When a P_B center in AlB2-type CrB2 (space group P6/mmm) (x_P = 6.25%) is calculated with optB88-vdW, the DOS near EF (about ±0.4 eV) is 0.676 states/eV per atom, the spin polarisation in the vicinity of the Fermi level is 41.09 %, the total magnetic moment per cell is 12.99 μ_B and the highest spin moment of any atom is 1.646 μ_B.
When a Vac_N^{0} center (next to 2 Hf and 4 Ti) in Ti4HfC2N3 (space group C2/m) (30-atom host supercell) is calculated with HSE06, the DOS near EF (about ±0.4 eV) is 0.248 states/eV per atom.
When the (001) surface of Ti6C2O (space group P42/mnm) (4.6 Å film) is calculated with HSEsol (remark: doubtful: it includes the strain energy of another functional's geometry), the surface formation energy is 3.47 J/m².
When the (110) surface of HfZrAg (space group P4/mmm) (4.5 Å film) is calculated with r2SCAN, the DOS near EF (about ±0.2 eV) is 1.252 states/eV per atom.
When Cs2TeCl4Br2 (space group I4/mmm) is calculated with DD-PBE0, the calculated largest eigenvalue gap in the neighborhood of the Fermi level is 3.965 eV and the calculated E_LUMO − E_HOMO is 3.965 eV.
We ran PBEsol+DMFT on an In_Sn center in SnNiSb (space group R-3m) (x_In = 25%) and found that its largest long-lived d-shell local moment in the paramagnetic state is 0.053 μ_B and its maximum equal-time d-shell moment is 0.964 μ_B.
When an Al_Pt^{0} center (4-fold site) in SnAl4Pt3La2 (space group P-4m2) (30-atom supercell, referenced to the pure elements) is calculated with optPBE-vdW (remark: doubtful: it includes the strain energy of another functional's geometry), the formation enthalpy is 1.33 eV.
We ran r2SCAN on a Vac_Hf^{0} center (site 5 of 5) in Al3TiHf12 (space group P4/mmm) (32-atom host supercell) and found that its DOS near EF (about ±0.4 eV) is 0.963 states/eV per atom.
When the (100) surface of V2AuS4 (space group Imm2) (7.8 Å film) is calculated with r²SCAN+rVV10, the calculated band-gap energy is 0.00 eV.
We ran rev-vdW-DF2 on a Cl_Se center (site 7 of 7) in PtSn3SSe7 (space group P1) (1 in every 14 substituted) and found that its ΔE_sub is -0.81 eV.
We ran r²SCAN+rVV10 on a Vac_I^{0} center in Tl2SeI4 (space group I4/mmm) (28-atom host supercell) and found that its total magnetic moment per cell is 1 μ_B and its highest spin moment of any atom is 0.510 μ_B.
We ran PBEsol on AgCuB2S4 (space group I-4) and found that its average electronic part of the relative permittivity is 8.368 and its long-wavelength refractive index n∞ averaged over polarisation directions is 2.893.
When Mg4TiIn (space group Amm2) is calculated with AM05 (remark: doubtful: it includes the strain energy of another functional's geometry), the formation energy is 0.08 eV per atom.
When CrCo5 (space group P1) is calculated with PBEsol (remark: doubtful), the lattice parameter a is 2.462 Å, the cell length b is 4.643 Å, the c lattice constant is 5.778 Å, the ρ is 9.330 g/cm3, the mean nearest-neighbour distance is 2.415 Å and the Cr–neighbour distance averaged over the 12 closest atoms is 2.442 Å.
When Ni substituting for Cu in Cu3Zn (space group Pm-3m) (1 in 24) is calculated with PBEsol, the ΔE_sub is -0.16 eV.
When a Vac_Sb^{0} center (site 3 of 3) in ordered CoAs0.25Sb0.75 (space group Pmm2) (32-atom host supercell) is calculated with PBEsol, the average nearest-neighbor outward relaxation at the defect site is 0.174 Å and the maximum host-atom displacement Δr_max is 0.292 Å.
When the MoTa3 (100) surface (space group I4/mmm) (11.5 Å thick film) is calculated with HSE06, the calculated band-gap energy is 0.00 eV.
We ran r2SCAN on a K_i^{0} center in PbLi2K2O4 (space group C2/m) (27-atom host supercell) and found that its calculated largest eigenvalue gap in the neighborhood of the Fermi level is 1.855 eV and its calculated E_LUMO − E_HOMO is 0.000 eV.
When Au2NiSc3 (space group P-3m1) is calculated with PBEsol, the DOS near EF (about ±0.4 eV) is 0.782 states/eV per atom, the Hill-averaged shear modulus GH is 37.79 GPa, the Hill-averaged Young's modulus is 102.3 GPa, the C11 is 172.8 GPa, the C12 is 95.36 GPa and the C13 is 88.06 GPa.
We ran PBEsol on a P_Se center (next to 1 Pb and 5 Sn) in Sn3PbSe4 (space group Cmmm) (1 in every 16 substituted) (remark: doubtful) and found that its ΔE_sub is 1.09 eV.
When a Fe_Ni center in NiYLa2 (space group P4mm) (1 in every 8 substituted) is calculated with r2SCAN, the DOS near EF (about ±0.4 eV) is 1.177 states/eV per atom.
We ran BEEF-vdW on the ZnAg4Ca5 (101) surface (space group P4/mmm) (3.6 Å thick film) (remark: doubtful: it includes the strain energy of another functional's geometry) and found that its surface formation energy is 0.74 J/m².
We ran mBEEF on the PtCo2 (100) surface (space group Pnma) (10.3 Å thick film) and found that its DOS near EF (about ±0.2 eV) is 0.727 states/eV per atom, its spin polarisation in the vicinity of the Fermi level is -62.91 % and its highest spin moment of any atom is 2.097 μ_B.
When a Fe_P center in Ag3PSe4 (space group Pmn21) (1 in every 4 substituted) is calculated with PBEsol, the total magnetic moment per cell is 3 μ_B and the highest spin moment of any atom is 2.351 μ_B.
When InLa2Ge2 (space group P4/mbm) is calculated with LDA (remark: doubtful: it includes the strain energy of another functional's geometry), the formation energy is -0.80 eV per atom.
We ran r2SCAN on Cu substituting for Fe (next to 6 Fe, 2 Ni and 4 Pt) in Fe3Pt2Ni3 (space group P4mm) (1 in 12) and found that its ΔE_sub is 0.39 eV.
When the CuScSe2 (11-20) surface (space group P3m1) (11.7 Å thick film) is calculated with HISS, the calculated Eg^dir is 2.476 eV.
We ran r2SCAN on Al5GaAs4Sb2 (space group P2) and found that its formation energy is -0.46 eV per atom.
When Mg2RhAl3 (space group P63/mmc) is calculated with PBEsol (remark: without LO-TO splitting), the highest Γ-point phonon frequency is 478 cm^-1.
We ran PBEsol on Ba3SnN (space group P63/mmc) and found that its C33 is 69.79 GPa, its C44 is 3.70 GPa, its Poisson's ratio from the Hill-averaged bulk and shear moduli is 0.333, its vL (polycrystal) is 2.614 km s⁻¹, its isotropic aggregate VS is 1.307 km s⁻¹ and its θD^el is 136.5 K.
We ran PBEsol on a Pd_Cu center in CuBaSi (space group P-6m2) (1 in every 12 substituted) and found that its ΔE_sub is -0.90 eV.
We ran LDA on a Cr_Mo center (site 1 of 2) in δ3-MoN (1 in every 16 substituted) (remark: doubtful: it includes the strain energy of another functional's geometry) and found that its ΔE_sub is 0.13 eV.